According to GGA-PBEsol, Cu2MgSrAs2 (space group P-3m1) has a formation energy of -0.59 eV/atom.